Relaxed structures from a DFT study of S on N's site next to Si on Al's site in AlN (P63mc)

They can include metastable forms and reference structures, such as a clean host or a free molecule. Learned potentials proposed many of the starting structures, and made any amorphous part.

A periodic cell (Al149N149SSi, charge +2), relaxed in r2SCAN:
300
Lattice="15.5355 0 0 -7.7677 13.4541 0 0 0 14.9367" pbc="T T T"
Al -1.556 4.488 0
Al 1.552 4.489 -0.001
Al -3.106 7.173 0
Al -0.001 7.176 -0.001
Al -1.551 9.865 -0.001
N 7.764 9.823 1.839
N -6.182 12.577 1.827
N 6.174 12.577 1.839
N 0.006 1.781 1.917
N 3.106 1.793 1.91
N 6.215 1.795 1.899
N 9.319 1.795 1.899
N 12.423 1.799 1.897
N -1.552 4.483 1.903
N 1.552 4.483 1.902
N 4.659 4.481 1.898
N 7.767 4.483 1.899
N 10.873 4.484 1.896
N -3.109 7.18 1.903
N -0.002 7.175 1.899
N 3.104 7.175 1.9
N 6.21 7.167 1.897
N 9.322 7.17 1.897
N -4.67 9.879 1.917
N -1.557 9.867 1.902
N 1.551 9.865 1.9
N 4.662 9.868 1.899
N -3.109 12.559 1.91
N -0.005 12.559 1.898
N 3.097 12.559 1.897
Al 7.762 11.658 2.03
Al 1.564 0.89 2.452
Al 4.671 0.904 2.484
Al 7.769 0.898 2.485
Al 10.868 0.9 2.482
Al 13.966 0.904 2.474
Al 0.001 3.59 2.487
Al 3.106 3.595 2.482
Al 6.215 3.589 2.485
Al 9.32 3.588 2.485
Al 12.425 3.594 2.482
Al -1.553 6.28 2.486
Al 1.55 6.28 2.486
Al 4.653 6.273 2.481
Al 7.766 6.272 2.482
Al 10.878 6.273 2.482
Al -3.105 8.97 2.487
Al -0.002 8.967 2.486
Al 3.101 8.967 2.486
Al 6.205 8.955 2.471
Al 9.319 8.954 2.474
Al -4.662 11.674 2.452
Al -1.549 11.657 2.482
Al 1.544 11.658 2.481
Al 4.643 11.661 2.471
S 7.805 11.682 4.332
N 1.598 0.832 4.428
N 4.671 0.904 4.392
N 7.768 0.896 4.387
N 10.871 0.898 4.39
N 13.953 0.937 4.387
N 0.01 3.568 4.392
N 3.101 3.586 4.386
N 6.212 3.59 4.387
N 9.322 3.589 4.388
N 12.426 3.605 4.383
N -1.552 6.28 4.387
N 1.548 6.276 4.388
N 4.643 6.264 4.383
N 7.766 6.276 4.39
N 10.888 6.27 4.383
N 6.193 8.932 4.385
N 9.341 8.926 4.387
N -3.12 8.989 4.392
N -0.006 8.968 4.388
N 3.104 8.969 4.389
N -4.696 11.733 4.428
N -1.559 11.657 4.386
N 1.532 11.654 4.383
N 4.616 11.662 4.385
Al -0.02 1.798 4.997
Al 3.16 1.832 4.995
Al 6.231 1.805 4.981
Al 9.315 1.799 4.978
Al 12.395 1.84 4.98
Al -1.552 4.489 4.976
Al 1.553 4.49 4.981
Al 4.659 4.482 4.978
Al 7.768 4.479 4.978
Al 10.874 4.485 4.978
Al 6.188 7.129 4.978
Al 9.343 7.125 4.98
Al -3.104 7.176 4.976
Al -0.001 7.176 4.979
Al 3.098 7.173 4.977
Al -4.668 9.849 4.997
Al -1.55 9.864 4.981
Al 1.546 9.861 4.977
Al 4.647 9.859 4.987
Al -3.049 12.586 4.995
Al -0.004 12.559 4.978
Al 3.052 12.559 4.978
Al 7.766 9.574 5.085
Si -5.997 12.683 5.075
Al 5.959 12.703 5.085
N -6.175 12.581 6.807
N 0.002 1.787 6.884
N 3.114 1.798 6.882
N 6.217 1.796 6.878
N 9.321 1.795 6.877
N 12.428 1.797 6.879
N -1.553 4.484 6.875
N 1.554 4.483 6.878
N 4.661 4.484 6.876
N 7.768 4.485 6.877
N 10.874 4.485 6.877
N -3.109 7.178 6.875
N -0.001 7.176 6.878
N 3.106 7.175 6.877
N 6.212 7.174 6.878
N 9.323 7.175 6.879
N 7.77 9.841 6.919
N -4.667 9.874 6.884
N -1.555 9.869 6.878
N 1.551 9.867 6.877
N 4.663 9.869 6.886
N -3.101 12.562 6.882
N -0.001 12.559 6.876
N 3.104 12.557 6.878
N 6.192 12.573 6.919
Al 1.563 0.944 7.498
Al 4.675 0.906 7.483
Al 7.771 0.899 7.472
Al 10.868 0.901 7.473
Al 13.972 0.924 7.509
Al -0.001 3.601 7.473
Al 3.11 3.602 7.478
Al 6.217 3.591 7.472
Al 9.321 3.589 7.471
Al 12.426 3.596 7.474
Al -1.553 6.28 7.469
Al 1.551 6.281 7.471
Al 4.654 6.275 7.473
Al 7.767 6.273 7.473
Al 10.88 6.274 7.474
Al 9.339 8.949 7.509
Al -3.097 8.964 7.473
Al 0 8.968 7.471
Al 3.098 8.965 7.47
Al 6.19 8.951 7.506
Al -4.616 11.646 7.498
Al 4.632 11.65 7.506
Al -1.54 11.657 7.478
Al 1.547 11.658 7.473
Al 7.75 11.651 7.464
N 1.555 0.89 9.373
N 4.662 0.899 9.372
N 7.767 0.897 9.369
N 10.874 0.898 9.368
N 13.982 0.902 9.39
N 0.001 3.587 9.367
N 3.106 3.587 9.371
N 6.213 3.589 9.369
N 9.321 3.589 9.368
N 12.429 3.589 9.369
N -1.555 6.279 9.367
N 1.552 6.278 9.368
N 4.659 6.278 9.368
N 7.767 6.279 9.368
N 10.876 6.28 9.369
N -3.108 8.972 9.367
N -0.002 8.97 9.368
N 3.104 8.969 9.367
N 6.212 8.97 9.389
N 9.325 8.968 9.39
N -4.667 11.667 9.373
N -1.555 11.661 9.371
N 1.552 11.66 9.368
N 4.659 11.66 9.389
N 7.779 11.668 9.351
Al -0.001 1.804 9.969
Al 3.116 1.8 9.966
Al 6.219 1.798 9.964
Al 9.319 1.796 9.96
Al 12.419 1.801 9.967
Al -1.555 4.488 9.962
Al 1.553 4.489 9.963
Al 4.662 4.485 9.962
Al 7.768 4.483 9.96
Al 10.874 4.485 9.961
Al -3.106 7.174 9.962
Al -0.001 7.176 9.96
Al 3.104 7.174 9.96
Al 6.213 7.166 9.966
Al 9.322 7.165 9.967
Al -4.653 9.862 9.969
Al -1.551 9.865 9.963
Al 1.55 9.866 9.96
Al 4.649 9.861 9.97
Al 7.769 9.867 9.969
Al -6.214 12.558 9.985
Al -3.098 12.563 9.966
Al 0 12.559 9.962
Al 3.097 12.562 9.966
Al 6.214 12.559 9.969
N 0.002 1.799 11.858
N 3.11 1.796 11.859
N 6.214 1.795 11.861
N 9.319 1.795 11.858
N 12.423 1.797 11.86
N -1.554 4.485 11.86
N 1.553 4.485 11.861
N 4.66 4.484 11.859
N 7.767 4.484 11.858
N 10.874 4.485 11.858
N -3.108 7.177 11.86
N -0.002 7.176 11.858
N 3.105 7.175 11.858
N 6.213 7.169 11.858
N 9.321 7.171 11.86
N -4.656 9.867 11.858
N -1.555 9.867 11.861
N 1.551 9.866 11.858
N 4.653 9.863 11.859
N 7.767 9.872 11.873
N -6.218 12.556 11.883
N -3.105 12.56 11.859
N -0.002 12.558 11.859
N 3.1 12.561 11.858
N 6.218 12.555 11.873
Al 1.555 0.914 12.442
Al 7.768 0.898 12.448
Al 10.869 0.9 12.448
Al 13.979 0.911 12.437
Al 3.107 3.592 12.449
Al 6.214 3.589 12.448
Al 9.32 3.588 12.447
Al 12.426 3.593 12.448
Al -1.553 6.28 12.449
Al 1.551 6.28 12.448
Al 4.656 6.276 12.448
Al 7.766 6.274 12.448
Al 10.877 6.276 12.448
Al -0.001 8.968 12.448
Al 3.099 8.966 12.45
Al 6.201 8.96 12.435
Al 9.331 8.961 12.437
Al -4.646 11.655 12.442
Al -1.55 11.659 12.449
Al 1.548 11.659 12.448
Al 4.645 11.655 12.435
Al 4.664 0.9 12.45
Al -0.001 3.595 12.452
Al -3.102 8.966 12.452
Al 7.764 11.659 12.468
N 1.556 0.917 14.337
N 7.767 0.897 14.348
N 10.872 0.898 14.348
N 13.979 0.917 14.334
N 6.213 3.588 14.348
N 9.32 3.588 14.347
N 12.427 3.593 14.348
N -1.554 6.279 14.349
N 1.55 6.278 14.348
N 4.655 6.275 14.347
N 7.766 6.278 14.348
N 10.878 6.277 14.348
N -0.003 8.968 14.348
N 3.101 8.967 14.349
N 6.197 8.956 14.33
N 9.336 8.958 14.334
N -4.643 11.654 14.337
N 1.546 11.658 14.347
N 4.639 11.654 14.33
N 4.659 0.897 14.353
N -0.001 3.589 14.354
N 3.106 3.59 14.35
N -3.108 8.969 14.354
N -1.553 11.66 14.35
N 7.764 11.659 14.409
Al -0.002 1.801 14.933
Al 3.114 1.805 14.934
Al 6.218 1.797 14.934
Al 9.318 1.796 14.934
Al 12.418 1.805 14.93
Al 4.661 4.484 14.934
Al 7.767 4.482 14.934
Al 10.872 4.484 14.933
Al 3.102 7.173 14.935
Al 6.207 7.163 14.93
Al 9.325 7.163 14.93
Al 7.764 9.806 14.876
Al -4.656 9.862 14.933
Al 1.548 9.865 14.935
Al 4.651 9.862 14.927
Al -6.17 12.584 14.864
Al -3.095 12.559 14.934
Al -0.001 12.559 14.934
Al 3.091 12.559 14.93
Al 6.159 12.585 14.876

A periodic cell (Al149N149SSi, charge +1, net moment 1 μB), relaxed in r2SCAN:
300
Lattice="15.5355 0 0 -7.7677 13.4541 0 0 0 14.9367" pbc="T T T"
Al -1.555 4.488 0
Al 1.554 4.486 0.003
Al 4.659 4.483 0.001
Al -3.106 7.174 0
Al -0.001 7.176 0.002
Al 3.103 7.174 0.002
Al -1.553 9.868 0.003
Al 1.549 9.865 0.002
Al -0.003 12.558 0.001
N 7.765 9.833 1.848
N -6.185 12.575 1.815
N 6.183 12.573 1.848
N -0.007 1.789 1.893
N 3.106 1.791 1.893
N 6.223 1.8 1.885
N 9.32 1.795 1.898
N 12.421 1.798 1.895
N -1.554 4.485 1.901
N 1.554 4.48 1.905
N 4.657 4.479 1.902
N 7.768 4.484 1.898
N 10.873 4.484 1.896
N -3.108 7.177 1.901
N -0.001 7.176 1.902
N 3.104 7.175 1.903
N 6.21 7.169 1.899
N 9.32 7.168 1.895
N -4.669 9.864 1.893
N -1.558 9.87 1.905
N 1.551 9.866 1.903
N 4.661 9.868 1.901
N -3.111 12.559 1.893
N -0.008 12.558 1.902
N 3.099 12.558 1.899
Al 7.772 11.664 2.133
Al 1.551 0.894 2.445
Al -4.665 11.661 2.445
Al 4.674 0.906 2.471
Al 7.767 0.899 2.486
Al 10.868 0.9 2.485
Al 13.969 0.905 2.475
Al -0.001 3.588 2.487
Al 3.107 3.58 2.497
Al 6.215 3.588 2.486
Al 9.32 3.588 2.486
Al 12.425 3.593 2.483
Al -1.553 6.28 2.489
Al 1.551 6.276 2.491
Al 4.653 6.271 2.486
Al 7.766 6.273 2.485
Al 10.877 6.274 2.483
Al -3.108 8.97 2.487
Al -0.004 8.97 2.491
Al 3.102 8.967 2.49
Al 6.208 8.96 2.477
Al 9.321 8.956 2.475
Al -1.561 11.665 2.497
Al 1.542 11.659 2.486
Al 4.648 11.661 2.477
N 1.543 0.889 4.366
N 4.712 0.928 4.356
N 7.777 0.899 4.387
N 10.869 0.899 4.391
N 13.941 0.938 4.385
N 0.001 3.577 4.39
N 3.106 3.562 4.399
N 6.219 3.596 4.387
N 9.323 3.59 4.389
N 12.424 3.604 4.384
N -1.553 6.28 4.389
N 1.55 6.272 4.391
N 4.645 6.263 4.387
N 7.766 6.274 4.391
N 10.886 6.268 4.384
N 6.196 8.937 4.387
N 9.335 8.915 4.385
N -3.117 8.977 4.39
N -0.009 8.971 4.391
N 3.104 8.968 4.392
N -4.673 11.656 4.366
N -1.577 11.673 4.399
N 1.531 11.656 4.387
N 4.623 11.663 4.387
S 7.899 11.737 4.396
Al -0.022 1.795 4.983
Al 3.154 1.762 5.011
Al 6.238 1.809 4.975
Al 9.318 1.798 4.98
Al 12.395 1.834 4.981
Al -1.552 4.489 4.977
Al 1.559 4.475 4.981
Al 4.655 4.471 4.979
Al 7.769 4.481 4.98
Al 10.874 4.485 4.979
Al 6.191 7.134 4.979
Al 9.339 7.128 4.981
Al -3.104 7.176 4.977
Al -0.001 7.176 4.978
Al 3.099 7.17 4.979
Al -4.671 9.848 4.983
Al -1.56 9.877 4.981
Al 1.544 9.864 4.979
Al 4.651 9.861 4.986
Al -3.112 12.615 5.011
Al -0.015 12.561 4.979
Al 3.059 12.559 4.979
Al 7.772 9.619 5.07
Al 6.001 12.686 5.07
Si -5.75 12.826 5.157
N 0.004 1.786 6.882
N 3.116 1.818 6.914
N 6.218 1.797 6.878
N 9.322 1.796 6.879
N 12.426 1.799 6.881
N -1.554 4.484 6.877
N 1.553 4.487 6.881
N 4.664 4.488 6.88
N 7.769 4.485 6.879
N 10.874 4.485 6.879
N -3.109 7.177 6.877
N -0.001 7.176 6.878
N 3.106 7.175 6.879
N 6.212 7.173 6.879
N 9.324 7.172 6.881
N 7.766 9.835 6.919
N -4.666 9.875 6.882
N -1.553 9.866 6.881
N 1.552 9.867 6.879
N 4.661 9.868 6.886
N -6.189 12.573 6.869
N -3.083 12.554 6.914
N 0.004 12.56 6.88
N 3.103 12.558 6.879
N 6.185 12.573 6.919
Al 1.567 0.938 7.509
Al 4.67 0.903 7.486
Al 7.769 0.898 7.471
Al 10.87 0.9 7.473
Al 13.976 0.92 7.501
Al 0.001 3.596 7.469
Al 3.111 3.609 7.481
Al 6.215 3.589 7.471
Al 9.321 3.589 7.471
Al 12.427 3.595 7.473
Al -1.553 6.28 7.468
Al 1.55 6.281 7.469
Al 4.656 6.276 7.472
Al 7.767 6.274 7.473
Al 10.88 6.275 7.473
Al -3.101 8.968 7.469
Al -0.001 8.967 7.469
Al 3.099 8.966 7.471
Al 6.193 8.952 7.5
Al 9.338 8.954 7.501
Al -4.619 11.653 7.509
Al -1.534 11.655 7.481
Al 1.549 11.659 7.472
Al 4.635 11.652 7.5
Al 7.753 11.653 7.456
N 1.553 0.897 9.387
N 4.665 0.9 9.38
N 7.769 0.897 9.37
N 10.874 0.897 9.369
N 13.981 0.903 9.386
N 0 3.589 9.367
N 3.106 3.596 9.378
N 6.214 3.59 9.37
N 9.322 3.589 9.369
N 12.428 3.59 9.37
N -1.554 6.279 9.367
N 1.552 6.28 9.369
N 4.659 6.28 9.37
N 7.767 6.28 9.369
N 10.876 6.279 9.37
N -3.107 8.97 9.367
N 0 8.968 9.369
N 3.104 8.969 9.369
N 6.21 8.968 9.387
N 9.325 8.967 9.386
N -4.662 11.661 9.387
N -1.547 11.657 9.378
N 1.554 11.659 9.37
N 4.656 11.658 9.387
N 7.773 11.664 9.354
Al -0.002 1.804 9.969
Al 3.116 1.803 9.964
Al 6.219 1.798 9.964
Al 9.32 1.796 9.959
Al 12.42 1.8 9.964
Al -1.554 4.488 9.959
Al 1.552 4.49 9.963
Al 4.662 4.488 9.963
Al 7.768 4.484 9.959
Al 10.874 4.485 9.96
Al -3.106 7.175 9.959
Al -0.001 7.176 9.96
Al 3.104 7.175 9.961
Al 6.212 7.168 9.965
Al 9.322 7.167 9.964
Al -4.653 9.86 9.969
Al -1.55 9.864 9.963
Al 1.551 9.866 9.961
Al 4.651 9.862 9.969
Al 7.767 9.866 9.962
Al -6.216 12.557 9.975
Al -3.095 12.562 9.964
Al 0.003 12.558 9.963
Al 3.099 12.561 9.965
Al 6.213 12.558 9.962
N -0.002 1.801 11.859
N 3.111 1.798 11.858
N 6.217 1.796 11.861
N 9.321 1.795 11.857
N 12.422 1.797 11.858
N -1.555 4.486 11.858
N 1.552 4.487 11.86
N 4.661 4.486 11.86
N 7.768 4.485 11.857
N 10.874 4.485 11.858
N -3.107 7.175 11.858
N -0.001 7.176 11.859
N 3.105 7.175 11.86
N 6.213 7.17 11.86
N 9.321 7.17 11.858
N -4.656 9.863 11.859
N -1.553 9.865 11.86
N 1.551 9.866 11.86
N 4.654 9.863 11.861
N 7.766 9.869 11.865
N -6.218 12.556 11.873
N -3.103 12.559 11.857
N 0.001 12.558 11.86
N 3.101 12.56 11.86
N 6.214 12.556 11.865
Al 1.555 0.911 12.435
Al 4.664 0.9 12.446
Al 7.769 0.897 12.448
Al 10.87 0.899 12.448
Al 13.977 0.907 12.436
Al 3.107 3.593 12.447
Al 6.215 3.59 12.448
Al 9.32 3.588 12.447
Al 12.427 3.592 12.448
Al -1.553 6.28 12.449
Al 7.767 6.275 12.448
Al 10.877 6.277 12.448
Al 6.205 8.962 12.438
Al 9.327 8.962 12.436
Al -4.649 11.656 12.435
Al -1.55 11.659 12.447
Al 4.649 11.657 12.438
Al -0.001 3.596 12.45
Al 1.551 6.28 12.451
Al 4.657 6.277 12.451
Al -3.102 8.966 12.45
Al -0.001 8.968 12.451
Al 3.1 8.966 12.452
Al 1.549 11.659 12.451
Al 7.763 11.659 12.454
N 1.553 0.915 14.328
N 4.661 0.898 14.345
N 7.769 0.896 14.345
N 10.872 0.897 14.347
N 13.976 0.91 14.331
N -0.001 3.593 14.349
N 3.106 3.591 14.346
N 6.213 3.591 14.345
N 9.32 3.588 14.346
N 12.427 3.592 14.346
N -1.554 6.279 14.349
N 4.655 6.276 14.35
N 7.766 6.278 14.347
N 10.877 6.277 14.346
N -3.104 8.967 14.349
N 6.2 8.959 14.334
N 9.329 8.959 14.331
N -4.646 11.653 14.328
N -1.552 11.659 14.346
N 1.548 11.658 14.35
N 4.644 11.655 14.334
N 1.551 6.278 14.351
N -0.002 8.969 14.351
N 3.102 8.967 14.351
N 7.762 11.658 14.376
Al -0.005 1.801 14.923
Al 3.111 1.802 14.928
Al 6.219 1.797 14.928
Al 9.318 1.795 14.935
Al 12.42 1.802 14.931
Al 7.767 4.483 14.935
Al 10.873 4.484 14.934
Al 6.208 7.166 14.934
Al 9.323 7.166 14.931
Al 7.765 9.824 14.885
Al -4.658 9.86 14.923
Al 4.653 9.863 14.931
Al -6.182 12.577 14.865
Al -3.099 12.558 14.928
Al 3.095 12.558 14.934
Al 6.176 12.577 14.885

A periodic cell (Al149N149SSi), relaxed in r2SCAN:
300
Lattice="15.5355 0 0 -7.7677 13.4541 0 0 0 14.9367" pbc="T T T"
Al 9.319 1.795 -0.001
Al -1.553 4.486 0.002
Al 1.556 4.481 0.007
Al 4.657 4.479 0.004
Al 7.767 4.483 -0.001
Al -3.106 7.176 0.002
Al -0.002 7.175 0.007
Al 3.103 7.172 0.006
Al 6.208 7.166 -0.001
Al -1.556 9.871 0.007
Al 1.548 9.865 0.006
Al -0.008 12.558 0.004
Al 3.095 12.558 -0.001
N 7.761 9.832 1.847
N -6.194 12.569 1.802
N 6.181 12.57 1.847
N -0.016 1.793 1.876
N 3.104 1.784 1.88
N 6.236 1.807 1.863
N 9.323 1.796 1.897
N 12.42 1.797 1.893
N -1.554 4.485 1.901
N 1.557 4.474 1.908
N 4.655 4.472 1.904
N 7.77 4.486 1.897
N 10.874 4.485 1.896
N -3.107 7.176 1.901
N -0.001 7.175 1.906
N 3.103 7.172 1.905
N 6.207 7.166 1.9
N 9.32 7.167 1.893
N -4.67 9.854 1.876
N -1.561 9.875 1.908
N 1.548 9.865 1.905
N 4.658 9.865 1.902
N -3.118 12.56 1.88
N -0.014 12.559 1.904
N 3.095 12.557 1.9
Al 7.77 11.662 2.179
Al 1.541 0.889 2.447
Al -4.674 11.654 2.447
Al 4.685 0.912 2.457
Al 7.767 0.901 2.487
Al 10.869 0.899 2.487
Al 13.971 0.903 2.476
Al -0.001 3.581 2.489
Al 3.107 3.56 2.516
Al 6.217 3.586 2.487
Al 9.321 3.588 2.487
Al 12.426 3.591 2.484
Al -1.554 6.279 2.492
Al 1.55 6.269 2.496
Al 4.651 6.263 2.49
Al 7.766 6.273 2.487
Al 10.876 6.276 2.484
Al -3.113 8.973 2.489
Al -0.01 8.972 2.496
Al 3.099 8.965 2.493
Al 6.207 8.958 2.48
Al 9.32 8.958 2.476
Al -1.578 11.675 2.516
Al 1.535 11.661 2.49
Al 4.647 11.661 2.48
N 1.493 0.897 4.331
N 4.784 0.969 4.31
N -4.691 11.608 4.331
N 7.796 0.903 4.388
N 10.87 0.899 4.391
N 13.928 0.934 4.384
N 3.11 3.532 4.414
N -0.005 3.577 4.391
N 6.233 3.61 4.388
N 9.327 3.592 4.39
N 12.424 3.603 4.385
N -1.554 6.279 4.39
N 1.549 6.263 4.395
N 4.642 6.254 4.39
N 7.766 6.275 4.391
N 10.886 6.268 4.385
N 6.187 8.926 4.388
N 9.326 8.905 4.384
N -3.119 8.971 4.391
N -0.016 8.974 4.395
N 3.097 8.964 4.394
N -1.601 11.692 4.414
N 1.523 11.657 4.39
N 4.609 11.659 4.388
S 7.899 11.736 4.414
Al 3.174 1.666 5.037
Al -0.022 1.784 4.974
Al 6.262 1.822 4.971
Al 9.325 1.799 4.982
Al 12.396 1.831 4.982
Al -1.55 4.487 4.977
Al 1.567 4.454 4.982
Al 4.65 4.454 4.981
Al 7.774 4.486 4.982
Al 10.877 4.487 4.98
Al 6.189 7.129 4.979
Al 9.337 7.13 4.982
Al -3.104 7.178 4.977
Al -0.002 7.175 4.978
Al 3.097 7.164 4.98
Al -4.681 9.853 4.974
Al -1.574 9.894 4.982
Al 1.538 9.865 4.98
Al 4.647 9.859 4.985
Al -0.032 12.564 4.981
Al 3.054 12.559 4.979
Al -3.185 12.68 5.037
Al 7.764 9.633 5.059
Al 6.01 12.671 5.059
Si -5.587 12.92 5.201
N 0.006 1.786 6.881
N 6.226 1.801 6.88
N 9.326 1.799 6.883
N 12.426 1.801 6.884
N -1.553 4.485 6.879
N 1.553 4.49 6.885
N 4.67 4.494 6.884
N 7.774 4.487 6.883
N 10.877 4.487 6.88
N -3.107 7.177 6.879
N -0.001 7.176 6.879
N 3.106 7.175 6.881
N 6.212 7.171 6.88
N 9.326 7.171 6.884
N 7.762 9.828 6.917
N -4.665 9.876 6.881
N -1.55 9.864 6.885
N 1.552 9.866 6.881
N 4.659 9.866 6.886
N -6.195 12.569 6.887
N 0.012 12.561 6.884
N 3.102 12.558 6.88
N 6.178 12.572 6.917
N 3.128 1.844 6.958
N -3.053 12.551 6.958
Al 7.759 11.656 7.439
Al 1.579 0.934 7.505
Al 4.672 0.904 7.495
Al 7.771 0.899 7.472
Al 10.873 0.899 7.473
Al 13.981 0.917 7.493
Al 0.004 3.591 7.466
Al 3.115 3.619 7.489
Al 6.217 3.59 7.472
Al 9.324 3.59 7.472
Al 12.429 3.595 7.473
Al -1.552 6.28 7.467
Al 1.549 6.28 7.468
Al 4.658 6.278 7.472
Al 7.768 6.276 7.473
Al 10.881 6.277 7.473
Al -3.102 8.972 7.466
Al -0.001 8.966 7.468
Al 3.099 8.965 7.47
Al 6.195 8.953 7.496
Al 9.338 8.959 7.493
Al -4.617 11.665 7.505
Al -1.523 11.652 7.489
Al 1.551 11.659 7.472
Al 4.636 11.653 7.496
N 7.769 11.662 9.35
N 1.553 0.9 9.39
N 4.672 0.904 9.392
N 7.773 0.898 9.373
N 10.876 0.897 9.37
N 13.981 0.903 9.383
N 0.001 3.591 9.367
N 3.108 3.609 9.39
N 6.217 3.593 9.373
N 9.324 3.59 9.37
N 12.429 3.591 9.37
N -1.553 6.28 9.368
N 1.552 6.283 9.37
N 4.66 6.284 9.372
N 7.768 6.281 9.37
N 10.877 6.279 9.37
N -3.104 8.969 9.367
N 0.002 8.967 9.37
N 3.104 8.968 9.37
N 6.208 8.967 9.385
N 9.326 8.967 9.383
N -4.658 11.659 9.39
N -1.535 11.651 9.39
N 1.557 11.658 9.372
N 4.655 11.657 9.385
Al 0 1.804 9.964
Al 3.117 1.808 9.956
Al 6.223 1.8 9.965
Al 9.323 1.796 9.959
Al 12.423 1.799 9.961
Al -1.552 4.488 9.958
Al 1.552 4.493 9.964
Al 4.664 4.492 9.966
Al 7.77 4.486 9.959
Al 10.876 4.486 9.96
Al -3.104 7.176 9.958
Al 0 7.176 9.961
Al 3.104 7.175 9.962
Al 6.213 7.17 9.965
Al 9.323 7.169 9.961
Al -4.653 9.862 9.964
Al -1.548 9.862 9.964
Al 1.551 9.865 9.962
Al 4.652 9.862 9.967
Al 7.767 9.868 9.954
Al -6.216 12.557 9.962
Al -3.09 12.56 9.956
Al 0.007 12.558 9.966
Al 3.102 12.559 9.965
Al 6.215 12.557 9.954
N -0.004 1.802 11.855
N 3.111 1.8 11.853
N 6.221 1.799 11.862
N 9.324 1.796 11.856
N 12.423 1.798 11.856
N -1.555 4.487 11.857
N 1.55 4.489 11.861
N 4.663 4.489 11.861
N 7.771 4.486 11.856
N 10.875 4.486 11.858
N -3.106 7.174 11.857
N 0 7.176 11.861
N 3.105 7.175 11.862
N 6.213 7.17 11.86
N 9.321 7.17 11.856
N -4.656 9.86 11.855
N -1.552 9.862 11.861
N 1.551 9.866 11.862
N 4.653 9.863 11.86
N 7.765 9.866 11.857
N -6.218 12.555 11.862
N -3.1 12.558 11.853
N 0.004 12.558 11.861
N 3.102 12.559 11.86
N 6.212 12.556 11.857
Al 1.555 0.909 12.427
Al 4.664 0.899 12.438
Al 7.772 0.897 12.447
Al 10.872 0.899 12.448
Al 13.978 0.904 12.432
Al -0.001 3.595 12.449
Al 3.107 3.592 12.444
Al 6.216 3.592 12.447
Al 9.322 3.589 12.446
Al 12.428 3.591 12.447
Al -1.553 6.279 12.45
Al 7.767 6.276 12.448
Al 10.877 6.278 12.447
Al -3.102 8.966 12.449
Al 6.206 8.963 12.437
Al 9.325 8.963 12.432
Al -4.65 11.657 12.427
Al -1.55 11.659 12.444
Al 4.651 11.657 12.437
Al 7.763 11.658 12.444
Al 1.551 6.279 12.454
Al 4.658 6.277 12.454
Al -0.001 8.968 12.454
Al 3.101 8.966 12.453
Al 1.55 11.659 12.454
N 1.551 0.912 14.317
N 4.663 0.899 14.335
N 7.773 0.894 14.341
N 10.873 0.896 14.346
N 13.974 0.907 14.325
N -0.001 3.594 14.345
N 3.106 3.591 14.341
N 6.214 3.595 14.341
N 9.321 3.588 14.345
N 12.428 3.591 14.345
N -1.554 6.279 14.349
N 7.766 6.278 14.346
N 10.877 6.277 14.345
N -3.103 8.966 14.345
N 6.199 8.958 14.334
N 9.325 8.958 14.325
N -4.649 11.651 14.317
N -1.552 11.659 14.341
N 4.643 11.654 14.334
N 1.551 6.277 14.354
N 4.655 6.275 14.352
N -0.003 8.968 14.354
N 3.101 8.966 14.353
N 1.547 11.658 14.352
N 7.758 11.655 14.357
Al -0.006 1.799 14.917
Al 3.109 1.797 14.924
Al 6.221 1.799 14.917
Al 12.422 1.799 14.931
Al 10.874 4.485 14.934
Al 9.322 7.168 14.931
Al 7.764 9.831 14.887
Al -4.66 9.86 14.917
Al 4.653 9.863 14.933
Al -6.189 12.572 14.863
Al -3.103 12.558 14.924
Al 6.181 12.573 14.887
